1. Σ11(77-1)/(-5-57)[1-10] asymmetric tilt GB in fcc Cu: DFT (PBEsol) (remark: not checked against measurements; a lower structure may exist; the work of separation may be too high; may not be converged; may depend on the cell's size) separation work 3.02 J m⁻²
2. ZnHCl → ZnCl + H (gas phase): r2SCAN-D4//ωB97X-D3(BJ) (remark: not checked against measurements) bond cleavage energy at 0 K 3.34 eV
3. SiBr3CH3 adsorbate on the Si termination of hexagonal MoSi2(10-11): r2SCAN+rVV10//rev-vdW-DF2 (remark: the same calculation in rev-vdW-DF2 missed its lab check on binding energies) adsorption Gibbs free energy ΔG_ads(T, p) at T = 200 °C and p = 10 Pa, harmonic approximation 0.73 eV, adsorption Gibbs free energy ΔG_ads(T, p) at T = 300 °C and p = 10 Pa, harmonic approximation 0.99 eV, adsorption Gibbs free energy ΔG_ads(T, p) at T = 400 °C and p = 10 Pa, harmonic approximation 1.25 eV
4. amorphous indium gallium zinc oxide with an atomic ratio of In:Ga:Zn = 3:1:2, O atom (bonded to 2 In, 1 Ga and 1 Zn; 3.15 Å from the defect) at interstitial H (charge +1; as a hydroxyl; nearest metals In at 2.6 Å, In at 2.6 Å, In at 2.7 Å, Ga at 2.8 Å and Ga at 2.9 Å): HSE06 on r2SCAN geometries (remark: such values missed their lab check; a learned potential made the glass) oxygen-17 quadrupolar coupling C_Q 4.00 MHz
5. α-cristobalite SiO2(101) with single silanols (one OH per surface Si) at 4.9 per nm², reaction O-AlCl2* + H → O-AlCl* + HCl (ligand's removal by a hydrogen atom; following O-H* + AlCl3 → O-AlCl2* + HCl; the grafted Al is bonded to one O and one OH of the surface), surface cell area 1.63 nm²: ωB97M-V//r2SCAN+rVV10 (remark: not checked against measurements) adsorption energy before reaction, E(adsorbed) − E(separated) 0.04 eV, ΔE_rxn from the separated reactants to the separated products 1.07 eV, pre-desorption reaction energy, from separated reactants to adsorbed products 0.71 eV, desorption energy E_des (gaseous product) 0.37 eV
6. a-In-Zn-O (In:Zn = 1:2) containing an O_i defect, at a site where it rests at charge 0 as a peroxide ion, with O bonded to In at 2.18 Å, In at 2.23 Å, In at 2.32 Å, and O bonded to Zn at 2.02 Å, Zn at 2.05 Å, Zn at 2.27 Å: HISS (remark: a learned potential made the glass; not checked against measurements, and a related check on crystals missed; a single hole may be bound too weakly; one site in one model; includes a lasting rearrangement of the glass; a lower form of another sort isn't counted) trap depth Ec − Et (0/-) 0.25 eV, trap depth Ec − Et (-/2-) 1.70 eV, acceptor ionization energy (0/-) 2.59 eV, trap level Et − Ev (-/2-) 1.14 eV
7. amorphous InGaZnO4 (cooled at 270 K/ps), O atom (bonded to 2 In and 2 Ga; to 2 In and 1 Ga without the defect; 2.66 Å from the defect) at an O vacancy holding one H (charge -1; as H on metal; the missing O was bonded to 2 In, 1 Ga and 1 Zn; nearest metals In at 1.9 Å, Ga at 1.9 Å, Zn at 2.0 Å, In at 2.7 Å and Ga at 3.6 Å): LAK on r2SCAN geometries (remark: such values missed their lab check; a learned potential made the glass; it may ionize in a larger cell; metals trap two of the electrons, and in HSE06 such forms are almost never as stable as charge +1) oxygen-17 quadrupolar coupling C_Q -2.10 MHz
8. gaseous HfCpCl2F: ωB97X-D3(BJ) μ_tot 4.11 D
9. clean Si(001)-2×1, with its top layer of Ge, reaction SiHCl3(g) → SiHCl2* + Cl* (dissociative adsorption; the two halves go to the two atoms of one dimer) at whichever two nearby dimer atoms give the lowest path (bare Ge and bare Ge), 2.36 nm² cell: r2SCAN+rVV10 TS distance between the Si and Ge atoms that become bonded 2.70 Å, TS distance between the Cl and Ge atoms that become bonded 2.52 Å, TS bond length of the Si–Cl bond that is cleaved 2.20 Å, lower bound on the imaginary mode frequency at the first-order saddle point 33 cm-1
10. BF3 adsorbed on the Rh (111) facet: detailed balance with unit sticking on r2SCAN+rVV10//rev-vdW-DF2 (remark: the same calculation in rev-vdW-DF2 missed its lab check on binding energies; the slab's lower magnetic state isn't used) log₁₀ of the desorption rate coefficient in s⁻¹ at 200 °C 11.4, log₁₀ of the desorption rate coefficient in s⁻¹ at 300 °C 11.8, log₁₀ of the desorption rate coefficient in s⁻¹ at 400 °C 12.1
11. gas-phase ion-pair formation e⁻ + BF3(py) → BF2(py)⁺ + F⁻ + e⁻, py: pyridine: PBE0-D3(BJ)//ωB97X-D3(BJ) (remark: not checked against measurements) thermochemical threshold Eth(0 K) 8.39 eV
12. Nb, Cu–vacancy pair moving on the Nb sublattice, path: the lowest for long-range travel: DFT (r2SCAN) (remark: an unconfirmed saddle) activation barrier for hopping 1.00 eV
13. Mo in Im-3m, free-standing 0.63 nm thick (100) film, 4 atomic layers, with 10.1 Cl atoms/nm² adsorbed in an ordered layer on the top face, 300 K, current along [011]: RPBE on rescaled r2SCAN geometries (remark: not checked against measurements; the adsorbed atoms are so close that they probably repel and overlap) ballistic conductance normalised to width 5.39 G₀/nm, conductance per unit cross-section in the ballistic limit 0.658 ×10¹⁵ S/m², specific ballistic conductance (G/A) divided by its bulk value 0.563, σ/σ_bulk (same constant τ) 0.337
14. Si, substitutional Ni, charge +1, spin 1/2, about C3v symmetry, nucleus: Si with 1 Ni at 2.29 Å and 3 Si at 2.35 to 2.39 Å, 2.29 Å from the atom with the most spin, mean of 3 alike: r2SCAN on HSE06 geometries (remark: sensitive to the k-mesh; rough, as it's sensitive to the k-mesh; the isotropic part lacks core polarization) isotropic hyperfine interaction with the ²⁹Si nucleus -7.90 MHz, ²⁹Si dipolar hyperfine coupling T (A∥ = a_iso + 2T) -3.16 MHz
15. GaN/Si3N4 heterostructure formed on the polar surfaces of GaN, Ga atom (bonded to 4 N at 1.94 to 1.95 Å; 5.9 Å into the GaN from the interface at the Ga face (0001) of GaN) in a stack: PBEsol ΔSCF on HSE06 geometries (remark: atoms' shifts narrowly missed their lab check; one small model of the interface) Ga 2p chemical shift from the average binding energy in the bulk-like region of the GaN -0.01 eV, initial-state component of the gallium 2p chemical shift from the mean peak position inside the GaN -0.01 eV, final-state contribution to the Ga 2p core-level shift relative to the mean line inside the GaN 0.00 eV
16. aqueous oxidation of the Si-H bond of Si(SiH3)3-H (a cluster model of silicon) by H2O2 with NH3, nonconcerted oxidation, 3 additional explicit H₂O, 1 M preformed etchant complex: ωB97M-V/SMD//B3LYP-D4 (remark: this method missed its lab check; probably too high, as this functional overestimates saddles with a long O-O bond) TS2 free energy at 25 °C referenced to infinitely separated reactants (H-O bond making, Si-H and O-O bond breaking) 128.3 kJ mol⁻¹
17. clean (110) facet of W, reaction MoOCl4 → MoOCl3* + Cl* at a full inhibitor layer of aniline (bound by aniline → C6H6N* + ½ H2; 2.0 per nm²), less one molecule per cell,, 1.48 nm² surface unit cell: r2SCAN+rVV10 length of the reacting Mo–Cl bond in the transition-state structure 3.26 Å, length of the reacting Mo–W bond in the transition-state structure 2.58 Å, length of the reacting Cl–W bond in the transition-state structure 4.10 Å
18. the gas-phase dissociative ionization e⁻ + TaCl4I → TaCl3I + Cl⁺ + 2 e⁻: PBE0-D3(BJ)//ωB97X-D3(BJ) (remark: not checked against measurements) thermochemical threshold Eth(0 K) 16.56 eV
19. bare (111) facet of bixbyite-structured In2O3, reaction In(acac)* + Hacac(g) → In(acac)2* + H* (on O) at a top In atom (originally bonded to 5 O), surface unit cell of 1.78 nm²: RPBE//r2SCAN+rVV10 (remark: not checked against measurements; a state may be metastable) reaction energy for uptake of the ligand 0.77 eV
20. SiO2 on diamond(111), C atom (bonded to 1 H at 1.08 Å and 3 C at 1.52 to 1.53 Å; 0.8 Å into the diamond from the interface) in a stack: HSE06 ΔSCF (remark: atoms' shifts narrowly missed their lab check; one small model of the interface) core-level C 1s binding-energy shift (relative to the mean line inside the diamond) -0.61 eV
21. Ge(100)-(2×1), with one H on each dimer atom, band of the rock of CH3 bonded to N (the 3rd highest in wavenumber of 3 such; 6 modes per cell) at the reacting site after the step Ge-H* + Hf(NMe2)4 → Ge-Hf(NMe2)3* + HNMe2, 1.3 nm² cell: rev-vdW-DF2 (remark: the product may have lower forms) intensity-weighted centroid of the harmonic frequencies 1049 cm-1
22. GaN, Ge on the N site, net magnetization 1 μB (q = 0), 0 μB (q = -1): DD-r2SCAN ΔQ in the one-dimensional configuration coordinate diagram (0/-1) 1.55 amu^½ Å, max. atomic displacement, 0/-1 0.08 Å
23. Si substituting for Al at the Σ5 (310)[001] symmetric tilt grain boundary in CsCl-type RuAl, 1.18 solute atoms per nm²: DFT (r2SCAN) closest Si-Ru approach 2.35 Å, closest Si-Al approach 2.77 Å, net Bader charge of the Si solute atom 0.72 e, grain boundary expansion relative to the clean boundary, measured along the boundary normal -0.02 Å
24. cubic AlN in F-43m, cubic, coherent twin boundary with (111) as the twin plane, twin related by rotation about the plane normal, not by reflection: LDA on r2SCAN geometries (remark: not checked against measurements) fault energy per unit area -79.3 mJ/m²
25. substrate-free Hf0.5Zr0.5O2 film 6 cation layers thick, cut parallel to the (100) plane of the antipolar Pbca crystal, 10.0 x 5.2 x 5.1 Å reference cell for hkl, interleaved Hf and Zr planes, top and bottom surfaces each with 2 H2O adsorbed per 27 Å² cell: r2SCAN on r2SCAN+rVV10 geometries (remark: the same calculation in r2SCAN+rVV10 missed its lab check) surface energy σ (mean of both faces, relative to the crystal and free H2O at 0 K) -0.14 J m⁻², E_ads per H2O on the clean slab (negative if exothermic) -1.758 eV
26. amorphous indium gallium zinc oxide with an atomic ratio of In:Ga:Zn = 1:3:2, O atom (bonded to 1 In and 2 Ga; 3.94 Å from the defect) at interstitial H (charge -1; as a hydroxyl; nearest metals Ga at 2.4 Å, Ga at 2.4 Å, In at 2.6 Å, In at 2.6 Å and Ga at 3.0 Å): DFT (r2SCAN) (remark: such values missed their lab check; a learned potential made the glass; it may ionize in a larger cell; metals trap two of the electrons, and in HSE06 such forms are almost never as stable as charge +1) oxygen-17 quadrupolar coupling C_Q 5.82 MHz, asymmetry parameter of the nuclear quadrupole interaction 0.53
27. phosphorus-doped SnO2 (space group P42/mnm) with 4.17% of the tin substituted (1.1×10²¹ dopant atoms/cm³), neutral dopants in a periodic supercell, undoped r2SCAN lattice parameters, without SOC: DFT (r2SCAN) (remark: not checked against measurements) energy shift upon doping of the lowest component of the split valence band maximum -0.308 eV, spectral weight of the lowest sublevel of the split valence band edge 10 %, energy shift upon doping of the second-lowest component of the split valence band maximum 0.108 eV, spectral weight of the second-lowest sublevel of the split valence band edge 86 %
28. cubic BN, Cl on the N site, q = +2, defect density 1×10²⁰ cm⁻³, without phonon-carrier scattering: r2SCAN + T-matrix and Boltzmann transport (remark: this method missed its lab check on dopants that give free carriers; the defect's scattering is probably a little low) defect contribution to the mean phonon scattering rate at 3 THz 0.11 ns⁻¹, defect contribution to the mean phonon scattering rate at 4 THz 0.37 ns⁻¹, defect contribution to the mean phonon scattering rate at 6 THz 2.4 ns⁻¹, defect contribution to the mean phonon scattering rate at 8 THz 12 ns⁻¹, defect contribution to the mean phonon scattering rate at 12 THz 220 ns⁻¹, defect contribution to the mean phonon scattering rate at 16 THz 120 ns⁻¹
29. transition structure for the gas-phase conversion of Al(CH3)3 and Si(OCH3)(OSiH3)3 into Al(CH3O)(CH3)2 and Si(CH3)(OSiH3)3, singlet path; second reactant: a molecular model of a methoxy group; surface modeled: silica: ωB97X-D3(BJ) r_Si–C (forming bond) 2.04 Å, forming-bond Si-C Mayer BO 0.82
30. amorphous indium gallium zinc oxide with an atomic ratio of In:Ga:Zn = 2:1:1, Zn atom (neighbours O at 1.87, 1.88 and 1.99 Å; nearest metal Ga at 2.98 Å; 1.96 Å from the defect) at an O vacancy (charge +1; the missing O was bonded to 1 Ga and 2 Zn; nearest metals Ga at 1.8 Å, Zn at 2.0 Å, Zn at 2.8 Å, Zn at 3.0 Å and Zn at 3.3 Å): HSE06 on r2SCAN geometries (remark: not checked against measurements; a learned potential made the glass; the isotropic part lacks core polarization; this form is never the stable one in HSE06) isotropic value of the ⁶⁷Zn hyperfine A tensor 25.9 MHz, ⁶⁷Zn HFC tensor principal value of least magnitude 17.3 MHz, ⁶⁷Zn hyperfine principal value (intermediate in magnitude) 22.9 MHz, ⁶⁷Zn hyperfine tensor eigenvalue of greatest magnitude 37.6 MHz
31. reaction Ru(CH3NC(CH3)NCH2)(Me-amd)(CO)2* → Ru(Me-amd)(CO)2* + CH3NC(CH3)NCH2* on Ru(0001), Me-amd: N,N'-dimethylacetamidinate: optB88-vdW//rev-vdW-DF2 (remark: the same calculation in rev-vdW-DF2 missed its lab check; the barrier may be far too high, as the path may not begin at the reactant's lowest pose; no saddle, as the path falls straight to the products) ΔE_max of the proposed path vs. adsorbed reactant 0.35 eV
32. β-Si3N4(0001) with 6.0 NH2/nm² and 6.0 NH/nm², band of the rock of NH2 bonded to Hf and Si (mixed with the twist of NH2 bonded to Hf and Si; one mode per cell) at the reacting site after the step N-H* + Hf(OMe)4 → N-Hf(OMe)3* + MeOH, 1.5 nm² supercell: r2SCAN+rVV10 (remark: the product may have lower forms; less sure, as it couples to atoms that were held) portion of the band attributable to the stated motion 37 %